Computed values

We ran ωB97M(2)//PBE0-D3(BJ) on the gas-phase reaction GaH2(NHtBu) → GaH + tBuNH2 (remark: not checked against measurements) and found that its 298 K reaction enthalpy is 118.6 kJ/mol. We ran ωB97M(2)//PBE0-D3(BJ) on the gas-phase reaction Mo(OEt)6 + H2O → Mo(OH)(OEt)5 + EtOH (remark: not checked against measurements) and found that its 298 K reaction enthalpy is 27.1 kJ/mol. We ran r2SCAN-D4//PBE0-D3(BJ) on the gas-phase reaction Ni(CH2CHCH2)Cp → Ni(CH2CHCH2) + Cp (remark: not checked against measurements) and found that its ΔH$_r$(T = 298 K) is 408.0 kJ/mol. When the gas-phase reaction Sr(NEt2)2 → Sr(NHEt)(NEt2) + C2H4 is calculated with r2SCAN-D4//PBE0-D3(BJ) (remark: not checked against measurements), the 298 K reaction enthalpy is 90.5 kJ/mol. We ran r2SCAN-D4//PBE0-D3(BJ) on the gas-phase reaction GaH2(OMe) → GaH3 + HCHO (remark: not checked against measurements) and found that its 298 K reaction enthalpy is 159.4 kJ/mol. When the gas-phase reaction Ti(C5Me5)(OMe)3 + HF → Ti(C5Me5)F(OMe)2 + MeOH is calculated with PBE0-D3(BJ) (remark: not checked against measurements), the 298 K reaction enthalpy is -46.3 kJ/mol and the reaction entropy change at 298 K, 1 bar is 31 J/(mol K). When the gas-phase reaction Bi(vinyl)3 → BiH(vinyl)2 + C2H2 is calculated with ωB97M(2)//PBE0-D3(BJ) (remark: not checked against measurements), the 298 K reaction enthalpy is 151.7 kJ/mol. We ran PBE0-D3(BJ) on the gas-phase reaction Hf(N(CH3)2)4 → Hf(N(CH3)2)3 + N(CH3)2 (remark: not checked against measurements) and found that its ΔH$_r$(T = 298 K) is 374.2 kJ/mol and its ΔS at 298 K and 1 bar is 185 J/(mol K). When the gas-phase ligand exchange Mo(N(CH3)2)4 + Al(CH3)2Cl → Mo(N(CH3)2)3Cl + Al(N(CH3)2)(CH3)2 is calculated with PW6B95-D3(BJ)//ωB97X-D3(BJ) (remark: not checked against measurements), the ΔH$_r$(T = 298 K) is 6.1 kJ/mol. When the gas-phase reaction CoCp(cod) + H2 → CoH(cod) + CpH (cod: 1,5-cyclooctadiene) is calculated with PBE0-D3(BJ) (remark: not checked against measurements; a ground state's spin is unsure), the 298 K reaction enthalpy is 192.2 kJ/mol and the reaction entropy change at 298 K, 1 bar is 100 J/(mol K). When the gas-phase reaction Al(CH3CH(CH3)O)(CH3)2 + cyclo[OSiH2OSiH2] → Al(OSiH2OSiH2OCH(CH3)2)(CH3)2 (second reactant: a molecular model of a siloxane ring of two Si; surface modeled: silica) is calculated with PBE0-D3(BJ)//ωB97X-D3(BJ) (remark: not checked against measurements; the new group bends back onto the metal, which a surface may not allow; the bond is only partly broken in the product), the ΔH$_r$(T = 298 K) is -217.7 kJ/mol. We ran CCSD(T)//PBE0-D3(BJ) on the gas-phase reaction TaF4(NEtMe) → TaHF4 + MeN=CHMe (remark: not checked against measurements) and found that its 298 K reaction enthalpy is 201.7 kJ/mol. We ran ωB97M-V//ωB97X-D3(BJ) on the gas-phase abstraction pathway from AlH(CH$_3$)$_2$ + H to Al(CH$_3$)$_2$ + H$_2$ and found that its ΔH$_r$(T = 298 K) is -67.7 kJ/mol, its Gibbs free energy of reaction at 100 °C and 1 bar is -71.5 kJ/mol, its Gibbs free energy of reaction at 200 °C and 1 bar is -72.6 kJ/mol, its Gibbs free energy of reaction at 300 °C and 1 bar is -73.6 kJ/mol and its Gibbs free energy of reaction at 400 °C and 1 bar is -74.6 kJ/mol. When SiH$_2$Cl$_2$ + CH$_3$OH → SiH$_2$ClOCH$_3$ + HCl (gas-phase protonolysis) is calculated with PBE0-D3(BJ)//ωB97X-D3(BJ), the ΔH$_r$(T = 298 K) is -9.7 kJ/mol. We ran PBE0-D3(BJ)//ωB97X-D3(BJ) on the gas-phase ligand exchange IrCp(CO)2 + AlCl3 → IrCl(CO)2 + AlCpCl2 (remark: not checked against measurements) and found that its ΔH$_r$(T = 298 K) is 141.5 kJ/mol. We ran r2SCAN-D4//ωB97X-D3(BJ) on the gas-phase protolysis Pt(MeCp)(CH3)3 + HCOOH → Pt(HCOO)(CH3)3 + MeCpH (MeCpH: 1-methylcyclopentadiene) (remark: the same calculation in ωB97M-V missed its lab check on transition metals' reaction enthalpies) and found that its ΔH$_r$(T = 298 K) is 35.5 kJ/mol. When the gas-phase reaction SiMe3(NHSiMe3) + H2O → SiMe3(OH) + SiMe3(NH2) is calculated with ωB97M-V//PBE0-D3(BJ) (remark: not checked against measurements), the 298 K reaction enthalpy is -29.4 kJ/mol, the G(products) − G(reactants) at 298 K and 1 bar is -40 kJ/mol, the G(products) − G(reactants) at 500 K and 1 bar is -50 kJ/mol and the G(products) − G(reactants) at 700 K and 1 bar is -60 kJ/mol. We ran r2SCAN-D4//ωB97X-D3(BJ) on the gas-phase protolysis Mo(CH2CHCH2)Cp(CO)2 + N2H4 → Mo(CH2CHCH2)(NH2NH)(CO)2 + CpH (remark: the same calculation in ωB97M-V missed its lab check on transition metals' reaction enthalpies) and found that its ΔH$_r$(T = 298 K) is 116.2 kJ/mol. When the gas-phase abstraction pathway from SiH$_4$ + Br to SiH$_3$ + HBr is calculated with CCSD(T)//ωB97X-D3(BJ), the ΔH$_r$(T = 298 K) is 18.3 kJ/mol. When the gas-phase reaction MoOF4 + Si(CH3)(OSiH3)3 → Mo(OSi(OSiH3)3)(CH3)F4 (second reactant: a molecular model of a methyl; surface modeled: a low-k organosilicate) is calculated with PBE0-D3(BJ)//ωB97X-D3(BJ) (remark: not checked against measurements), the ΔH$_r$(T = 298 K) is 20.5 kJ/mol. We ran ωB97M(2)//PBE0-D3(BJ) on the gas-phase reaction Si(OMe)3(StBu) → Si(OMe)3(SH) + Me2C=CH2 (remark: not checked against measurements) and found that its 298 K reaction enthalpy is 78.7 kJ/mol. We ran ωB97M-V//PBE0-D3(BJ) on the gas-phase reaction Al(acac)(CH3)2 → Al(CH3)2 + acac (acac: acetylacetonate) (remark: not checked against measurements) and found that its ΔH$_r$(T = 298 K) is 582.3 kJ/mol. We ran ωB97M-V//PBE0-D3(BJ) in PySCF on the gas-phase reaction Al(dmap)Cl2 → AlHCl2 + CH3N(CH3)CH2C(CH3)O (dmap: 1-dimethylamino-2-propoxide) (remark: not checked against measurements) and found that its ΔH$_r$(T = 298 K) is 318.2 kJ/mol. When the gas-phase reaction SiF2 → SiF + F is calculated with optB88-vdW//PBE0-D3(BJ), the ΔH$_r$(T = 298 K) is 650.2 kJ/mol.